Computed values

## Na2CdTiS4 (I-4)
r2SCAN+rVV10 results
cell volume per atom: 25.3 Å³ per atom

## orthorhombic RbTh₂Se₆ (Immm, no. 71)
r2SCAN+rVV10 results
calculated density: 6.27 g/cc
decomposition energy ΔEd (compound minus competing phases): 21 meV per atom
atomisation energy per atom: 4.98 eV per atom
DOS(EF): 0.08 per eV per atom

## tetragonal LiCuO (I4/mmm, no. 139)
a calculation of effective masses (r2SCAN on HSE06's structure, without spin-orbit coupling) results
lowest hole effective mass in any crystal direction: 3.73 mₑ
hole effective mass in the heaviest direction: 4.12 mₑ
splitting between the top two valence bands at the VBM: 0.56 eV
minimum energy separation to the next conduction band for states near the CBM: 1.14 eV
closest approach in energy of the top valence band to the next lower band around the VBM: 0.46 eV

## NiAs-type NbS
PBEsol results
ωln: 19.1 meV
λL (clean limit): 45 nm
superconducting coherence length in the clean limit: 22 nm
relative spread of the superconducting gap Δk across the Fermi surface: 58 %
twice the first moment of the Eliashberg function α²F(ω): 682 meV²

## Li2ZrTeO6 (R3)
r2SCAN results
max. k_t²: 0.6 %
largest d33 over all crystal orientations: 2.1 pC/N
maximum longitudinal piezoelectric stress coefficient: 0.47 C/m²
maximum e31,f: 0.86 C/m²
maximum longitudinal piezoelectric voltage coefficient: 13.5 mV m/N
highest thin-film figure of merit for energy harvesting (e31,f²/ε): 3.6 GPa

## delafossite CuFeO₂ (R3̄m, no. 166)
r2SCAN+U results
closest approach in energy of the top valence band to the next lower band around the VBM: 0.00 eV
lowest hole effective mass in any crystal direction: 2.80 mₑ
hole effective mass in the heaviest direction: 8.94 mₑ
splitting between the top two valence bands at the VBM: 0.66 eV

## orthorhombic Lu₄Pt₃Si (Pmn2₁, no. 31)
r2SCAN results
E_form: -1.23 eV per atom

## trigonal ScNb₃S₅ (P3m1, no. 156)
r2SCAN results
energy width ΔE of the transparent range above the lowest plasmon resonance: 0.00 eV
spectral width of the hyperbolic region: 0.00 eV
C*ab: 4
lightness in CIE L*a*b* colour space: 75
redness (a*): -1
b* value: 4

## Rb3TaO4 (Pnma)
r2SCAN results
magnetization M: 0.00 μB/atom

## monoclinic Zn₂P₂O₇ (C2/c, no. 15)
r2SCAN+rVV10 results
calculated density: 4.25 g/cc
decomposition energy ΔEd (compound minus competing phases): -20 meV per atom
atomisation energy per atom: 4.99 eV per atom
observed: density 4.1 g/cm³ (α, directly measured density)

## orthorhombic Sn₃GeTeS₃ (Pmn2₁, no. 31)
r2SCAN with independent particles and HSE06's gap results
photovoltaic efficiency limit for an absorber thickness of 50 nm: 12.1 %

## tetragonal NaBaCoH₆ (P4/nmm, no. 129)
HSE06 results
calculated VBM–CBM gap: 4.03 eV

## orthorhombic Tl₂GeI₄ (P2₁2₁2, no. 18)
DD-r2SCANH with spin-orbit coupling results
offset of the lowest direct gap above the band gap computed with DD-r²SCANH: 0.04 eV

## Cs2Mo3P3 (P-6m2)
r2SCAN+rVV10 results
E_form: -0.48 eV per atom

## trigonal CaMg₂Sb₂ (P3̄m1, no. 164)
r2SCAN+rVV10 results
calculated density: 3.92 g/cc
decomposition energy ΔEd (compound minus competing phases): -102 meV per atom
atomisation energy per atom: 3.17 eV per atom
observed: density 3.95 g/cm³ (Al2CaSi2 type, direct density measurement)

## cubic K₃NaH₄ (Pm3̄m, no. 221)
HSE06+D3 results
calculated VBM–CBM gap: 3.18 eV

## orthorhombic TiOBr (Pmmn, no. 59)
r2SCAN results
lowest principal plasma energy: 0.24 eV
integrated solar absorptance A_sol of an optically flat surface: 61 %
plasmonic quality factor −ε1/ε2 at 633 nm: 0.00
reflectance at 633 nm: 48 %
visible light transmittance of a film 10 nm thick: 76 %
reflectance difference between polarizations at 633 nm: 54 points

## CsLuO2 (I-42d), gap: HSE06, wavelength: 589, thickness: 500
r2SCAN with independent particles and HSE06's gap, at long wavelengths results
independent-particle refractive index in the long-wavelength limit: 1.78
independent-particle birefringence Δn in the long-wavelength limit: 0.018

## cubic ScPd₃Be (Pm3̄m, no. 221)
r2SCAN results
calculated density: 8.15 g/cc
decomposition energy ΔEd (compound minus competing phases): 219 meV per atom
atomisation energy per atom: 4.58 eV per atom
DOS(EF): 0.80 per eV per atom

## monoclinic SrRe₂O₈ (P2₁/c, no. 14)
r2SCAN results
E_form: -2.19 eV per atom

## rhombohedral Na₃LiF₄ (R3̄m, no. 166)
r2SCAN results
magnetization M: 0.00 μB/atom

## tetragonal Sr₂Au₃Ga₈ (I4/mmm, no. 139)
r2SCAN+rVV10 results
calculated density: 8.34 g/cc
decomposition energy ΔEd (compound minus competing phases): 0 meV per atom
atomisation energy per atom: 3.55 eV per atom
DOS(EF): 0.30 per eV per atom

## WRePt2 (P4/mmm)
PBE results
E_form: -0.11 eV per atom

## hexagonal Nd₃HfAs₅ (P6₃/mcm, no. 193)
r2SCAN+rVV10 results
calculated density: 7.99 g/cc
decomposition energy ΔEd (compound minus competing phases): 96 meV per atom
DOS(EF): 0.25 per eV per atom